Calculations on an In atom inserted into amorphous HfO2 (for q = +3, averaged over cells with only the lowest-energy site of each counted) with r2SCAN meta-GGA (remark: this method missed its lab check; a learned potential made the glass) yield a distance between In and the closest atom of 2.04 Å. Calculations on In_Si at the Si core of the 90° Shockley partial dislocation in SiC (carborundum) (F-43m) (Burgers vector 1/6⟨112⟩, line along ⟨110⟩, glide plane (111), core structure: glide set, with the double-period reconstruction, one defect per 12.3 Å of line) with r2SCAN meta-GGA yield a distance between indium and its closest atom in the bulk, charge -1 of 2.12 Å and a Löwdin atomic charge on In in the bulk (q = -1) of 0.66 e. Calculations on an extra indium atom in compacted amorphous SiO2 (for q = +3, averaged over cells with only the lowest-energy site of each counted) with r2SCAN meta-GGA (remark: this method missed its lab check; the glass is a bond-switching model) yield a distance between In and the closest atom of 2.04 Å.